CoIrTi6 (I4/mmm, no. 139), strained +6.75% in shear between [110] and [001]
functional: PBEsol
avg. NN distance r_NN: 2.588 angstrom
d_min(Ti–first shell): 2.543 angstrom
longest Ti–X distance (X = first-shell neighbor): 3.325 angstrom

CH4N2Te (P21212), at 0.5 GPa
functional: r2SCAN+rVV10
harmonic mean of the directional hole effective masses: 0.803 m₀

PtRhCo8 (P4/m), +3% biaxial strain in the (001) plane, other dimensions held
functional: PBEsol
net magnetization: 1.49 μB per atom

ordered SnS0.4Se0.4Te0.2 (R3m, no. 160)
functional: HSE06
lattice constant a: 4.223 angstrom
unit-cell parameter c: 53.16 angstrom
density ρ: 5.723 g/cm³
avg. NN distance r_NN: 2.870 angstrom
d_min(S–first shell): 2.795 angstrom
longest S–X distance (X = first-shell neighbor): 3.117 angstrom

PdFe2Ti3 (P4/mmm, no. 123)
functional: PBEsol
elastic stiffness coefficient c33: 297.3 GPa
elastic stiffness coefficient c44: 65.61 GPa
Hill-averaged Poisson ratio: 0.328
longitudinal sound speed in the polycrystalline material: 6.245 km/s
polycrystalline shear wave velocity: 3.162 km/s
Debye temperature from elastic wave velocities: 445.4 K

SnLa (Cmcm, no. 63)
functional: r2SCAN
longest La–X distance (X = first-shell neighbor): 3.604 angstrom

ordered Ta0.5Nb0.5B2 (Cmmm, no. 65)
functional: LDA
remark: doubtful: it includes the strain energy of another functional's geometry
formation energy from the elements: -0.76 eV/atom

Al5InP2As4 (P3m1, no. 156)
functional: HLE17
harmonic mean of the directional hole effective masses: 0.334 m₀
median energy of optical transitions: 5.077 eV

AlPt2 (Pnma, no. 62), +1% equibiaxial strain in (100)
functional: PET-OMat-S (machine-learned potential)
E_strained − E_unstrained: 2.849 meV atom⁻¹
average in-plane stress (tensile positive): 3.025 GPa

GeSb2Te4 (R-3m), +1.5% biaxial strain in the (0001) plane
functional: r2SCAN
DOS near E_F (about ±0.2 eV): 0.387 states/eV per atom
average in-plane stress (tensile positive): 0.903 GPa

GaFe (Pm-3m, no. 221)
functional: rSCAN
DOS near E_F (about ±0.2 eV): 0.994 states/eV per atom
Fermi-surface average of v_F: 3.636 10⁵ m/s
spin polarization P close to the Fermi level: -72.63 %
max. atomic spin moment m_s: 2.371 μ_B

ScGe2 (Cmcm), -1.6% biaxial strain in the (001) plane
functional: TM
DOS near E_F (about ±0.2 eV): 0.375 states/eV per atom

MoGeO4 (P-42_1m, no. 113)
functional: PBEsol+DMFT
max. long-lived d moment (PM state): 1.666 μ_B
largest instantaneous d-shell magnetic moment: 2.138 μ_B

TaScCa2O6 (Fm-3m, no. 225)
functional: PBEsol
formation energy from the elements: -3.17 eV/atom

Ni4PdCo (C2/m, no. 12), +3% strain applied along the [100] axis
functional: PBEsol
lattice constant a: 11.11 angstrom
b lattice parameter: 2.508 angstrom
unit-cell parameter c: 5.001 angstrom
density ρ: 9.807 g/cm³
avg. NN distance r_NN: 2.449 angstrom
d_min(Pd–first shell): 2.500 angstrom

Sn2AgNi3Sb (Cm, no. 8), -3% equibiaxial strain in (100)
functional: PBEsol
V/N: 16.6 A^3/atom

CsGeSbI6 (P312)
functional: AM05
calculated E_g: 2.34 eV

Pd3V (Pm-3m, no. 221)
functional: r2SCAN
lattice constant a: 3.877 angstrom
density ρ: 10.55 g/cm³
avg. NN distance r_NN: 2.741 angstrom
d_min(Pd–first shell): 2.741 angstrom
longest Pd–X distance (X = first-shell neighbor): 2.741 angstrom

SnTi3 (Pm-3m, no. 221), +1.2% equibiaxial strain in (110)
functional: LDA
DOS near E_F (about ±0.2 eV): 1.460 states/eV per atom
Fermi-surface average of v_F: 1.915 10⁵ m/s
E_strained − E_unstrained: 3.687 meV atom⁻¹
average in-plane stress (tensile positive): 2.800 GPa

Cd3SbCl3 (Pm-3m, no. 221), lattice parameters set to Cd3SbBr3 values
functional: WC
calculated E_g: 0.00 eV

ordered Sn0.5Ge0.5Te2 (P-42c, no. 112)
functional: LDA
remark: doubtful: it includes the strain energy of another functional's geometry
formation energy from the elements: 0.04 eV/atom

ordered Mg0.5Zn0.5ZrPt2 (R3m, no. 160), R3m chemical order, 25% hetero-pairs
functional: HSE06
calculated E_g: 0.00 eV

Nb13LiO33 (C2/m, no. 12)
functional: PBEsol
harmonic mean of the directional hole effective masses: 7.983 m₀

2H-niobium diselenide (P6_3/mmc, no. 194)
functional: rVV10
Hill-averaged Poisson ratio: 0.321